First-principles data

## gaseous Mo(iPr)Cl5, name: pentachloro(isopropyl)molybdenum
r²SCAN-D4//ωB97X-D3(BJ) results
remark: not checked against measurements
VIE: 8.98 eV
adiabatic ionisation potential (AIP) for forming the rearranged cation: 6.76 eV
vertical EA: 3.42 eV
adiabatic electron affinity: 3.77 eV
VDE (anion): 3.89 eV

## gaseous ZnCpCl, name: chloro(cyclopentadienyl)zinc
B2GP-PLYP-D3(BJ)//ωB97X-D3(BJ) results
remark: not checked against measurements
VIE: 9.15 eV
adiabatic ionisation potential (AIP) for forming the rearranged cation: 8.50 eV
adiabatic electron affinity (rearranged anion): 0.68 eV
VDE (rearranged anion): 2.33 eV

## gaseous GeMe3(SiMe3), name: trimethyl(trimethylsilyl)germane
r²SCAN-D4//ωB97X-D3(BJ) results
remark: not checked against measurements
VIE: 8.28 eV
ionization energy (adiabatic): 7.50 eV

## gaseous SnMe2(OH)2, name: dihydroxodimethyltin
PBE0-D3(BJ)//ωB97X-D3(BJ) results
remark: not checked against measurements
VIE: 9.86 eV
ionization energy (adiabatic): 9.33 eV
adiabatic electron affinity: 0.05 eV
VDE (anion): 1.58 eV

## gaseous AlH2(NEtMe), name: (ethylmethylamido)dihydridoaluminium
CCSD(T)//ωB97X-D3(BJ) results
VIE: 8.55 eV

## gaseous NH, name: imidogen
CCSD(T)//ωB97X-D3(BJ) results
remark: not checked against measurements; spin-contaminated
VIE: 13.52 eV

## gaseous CH2(SiH3)2, name: 1,3-disilapropane
PBE0-D3(BJ)//ωB97X-D3(BJ) results
VIE: 10.74 eV
ionization energy (adiabatic): 9.78 eV

## gaseous Ta(NH2)3, name: triamidotantalum
ωB97M-V//ωB97X-D3(BJ) results
remark: not checked against measurements
VIE: 5.89 eV
ionization energy (adiabatic): 5.64 eV

## gaseous Mo(iPrCp)H, name: hydrido(isopropylcyclopentadienyl)molybdenum
ωB97M-V//ωB97X-D3(BJ) results
remark: not checked against measurements; a ground state's spin is unsure
VIE: 6.41 eV
ionization energy (adiabatic): 6.06 eV
vertical EA: 0.53 eV
adiabatic electron affinity: 0.83 eV
VDE (anion): 1.02 eV

## gaseous In(OH2), name: aquaindium
B2GP-PLYP-D3(BJ)//ωB97X-D3(BJ) results
remark: not checked against measurements
VIE: 5.01 eV
ionization energy (adiabatic): 4.98 eV
adiabatic electron affinity (AEA) with the anion as a loose complex of fragments: 0.44 eV
vertical electron detachment energy of the weakly bound anionic fragment complex: 0.56 eV

## gaseous SiMe2(OSiMe3), name: dimethyl(trimethylsiloxo)silicon
B2GP-PLYP-D3(BJ)//ωB97X-D3(BJ) results
remark: not checked against measurements
VIE: 7.05 eV
ionization energy (adiabatic): 5.72 eV
vertical EA: 0.25 eV
adiabatic electron affinity: 0.96 eV
VDE (anion): 1.64 eV

## gaseous BiH2, name: bismuth dihydride
PBE0-D3(BJ)//ωB97X-D3(BJ) results
remark: not checked against measurements
VIE: 8.24 eV
vertical EA: 1.23 eV
adiabatic electron affinity: 1.26 eV
VDE (anion): 1.25 eV